* gaseous FeCp(CO), name: carbonyl(cyclopentadienyl)iron: ωB97M-V//ωB97X-D3(BJ) (remark: a ground state's spin is unsure) cation relaxation energy (E_relaxed − E_neutral geometry) -0.43 eV
* gaseous BrCN, name: cyanogen bromide: ωB97M-V//ωB97X-D3(BJ) cation relaxation energy (E_relaxed − E_neutral geometry) -0.11 eV
* gaseous MoCl5(NMe3), name: pentachloro(trimethylamine)molybdenum: ωB97M-V//ωB97X-D3(BJ) adiabatic minus vertical energy of the cation (relaxed cation is a loose complex of fragments) -0.65 eV, anion relaxation energy (E_relaxed − E_neutral geometry) -0.34 eV
* gaseous P(SH)3, name: tris(sulfanyl)phosphine: ωB97M-V//ωB97X-D3(BJ) cation relaxation energy (E_relaxed − E_neutral geometry) -0.36 eV
* gaseous NbH3, name: niobium trihydride: ωB97M-V//ωB97X-D3(BJ) (remark: a structure keeps a stray imaginary mode) cation relaxation energy (E_relaxed − E_neutral geometry) -0.36 eV, anion relaxation energy (E_relaxed − E_neutral geometry) -0.12 eV
* gaseous Si(nBu)Cl2, name: butyldichlorosilicon: ωB97M-V//ωB97X-D3(BJ) cation relaxation energy (E_relaxed − E_neutral geometry) -1.40 eV, anion relaxation energy (E_relaxed − E_neutral geometry) -0.94 eV
* gaseous NbO(OH)2, name: dihydroxooxoniobium: ωB97M-V//ωB97X-D3(BJ) cation relaxation energy (E_relaxed − E_neutral geometry) -0.36 eV, anion relaxation energy (E_relaxed − E_neutral geometry) -0.15 eV
* gaseous InBr2I, name: dibromoiodoindium: ωB97M-V//ωB97X-D3(BJ) cation relaxation energy (E_relaxed − E_neutral geometry) -0.47 eV, anion relaxation energy (E_relaxed − E_neutral geometry) -1.22 eV
* gaseous ZnF(OH), name: fluoro(hydroxo)zinc: ωB97M-V//ωB97X-D3(BJ) cation relaxation energy (E_relaxed − E_neutral geometry) -0.24 eV, anion relaxation energy (E_relaxed − E_neutral geometry) -0.49 eV
* gaseous TaO(NH2), name: amidooxotantalum: ωB97M-V//ωB97X-D3(BJ) (remark: spin-contaminated) cation relaxation energy (E_relaxed − E_neutral geometry) -0.11 eV, anion relaxation energy (E_relaxed − E_neutral geometry) -0.17 eV
* gaseous AlH(nPr), name: hydrido(propyl)aluminium: ωB97M-V//ωB97X-D3(BJ) cation relaxation energy (E_relaxed − E_neutral geometry) -0.97 eV, anion relaxation energy (E_relaxed − E_neutral geometry) -0.36 eV
* gaseous PdF2, name: palladium difluoride: ωB97M-V//ωB97X-D3(BJ) (remark: a ground state's spin is unsure) cation relaxation energy (E_relaxed − E_neutral geometry) -0.22 eV, anion relaxation energy (E_relaxed − E_neutral geometry) -0.33 eV
* gaseous TiF4(SMe2), name: (dimethyl sulfide)tetrafluorotitanium: ωB97M-V//ωB97X-D3(BJ) adiabatic minus vertical energy of the cation (relaxed cation is a loose complex of fragments) -1.14 eV, anion relaxation energy (E_relaxed − E_neutral geometry) -0.88 eV
* gaseous VOCl, name: chlorooxovanadium: ωB97M-V//ωB97X-D3(BJ) cation relaxation energy (E_relaxed − E_neutral geometry) -0.62 eV, anion relaxation energy (E_relaxed − E_neutral geometry) -0.14 eV
* gaseous FeCl2, name: iron dichloride: ωB97M-V//ωB97X-D3(BJ) cation relaxation energy (E_relaxed − E_neutral geometry) -0.18 eV, anion relaxation energy (E_relaxed − E_neutral geometry) -0.03 eV
* gaseous Fe(chd)(CO)2, name: dicarbonyl(1,3-cyclohexadiene)iron: ωB97M-V//ωB97X-D3(BJ) (remark: a ground state's spin is unsure) cation relaxation energy (E_relaxed − E_neutral geometry) -1.12 eV, anion relaxation energy (E_relaxed − E_neutral geometry) -0.37 eV
* gaseous RhMeF2, name: difluoro(methyl)rhodium: ωB97M-V//ωB97X-D3(BJ) cation relaxation energy (E_relaxed − E_neutral geometry) -0.20 eV, anion relaxation energy (E_relaxed − E_neutral geometry) -0.25 eV
* gaseous SO2F, name: fluorodioxosulfur: ωB97M-V//ωB97X-D3(BJ) cation relaxation energy (E_relaxed − E_neutral geometry) -1.31 eV, anion relaxation energy (E_relaxed − E_neutral geometry) -0.82 eV
* gaseous TiHF2, name: difluorohydridotitanium: ωB97M-V//ωB97X-D3(BJ) cation relaxation energy (E_relaxed − E_neutral geometry) -0.47 eV, anion relaxation energy (E_relaxed − E_neutral geometry) -0.23 eV
* gaseous SnH(OMe), name: hydrido(methoxo)tin: ωB97M-V//ωB97X-D3(BJ) cation relaxation energy (E_relaxed − E_neutral geometry) -0.47 eV, anion relaxation energy (E_relaxed − E_neutral geometry) -0.13 eV
* gaseous WOCl4(NHMe2), name: tetrachloro(dimethylamine)oxotungsten: ωB97M-V//ωB97X-D3(BJ) adiabatic minus vertical energy of the cation (relaxed cation is a loose complex of fragments) -1.84 eV, anion relaxation energy (E_relaxed − E_neutral geometry) -0.26 eV
* gaseous TiCl4(SMe2), name: tetrachloro(dimethyl sulfide)titanium: ωB97M-V//ωB97X-D3(BJ) adiabatic minus vertical energy of the cation (relaxed cation is a loose complex of fragments) -1.01 eV, anion relaxation energy (E_relaxed − E_neutral geometry) -0.52 eV
* gaseous RuF(OH), name: fluoro(hydroxo)ruthenium: ωB97M-V//ωB97X-D3(BJ) (remark: a ground state's spin is unsure) cation relaxation energy (E_relaxed − E_neutral geometry) -0.32 eV
* gaseous AlCl(NMe3), name: chloro(trimethylamine)aluminium: ωB97M-V//ωB97X-D3(BJ) cation relaxation energy (E_relaxed − E_neutral geometry) -0.49 eV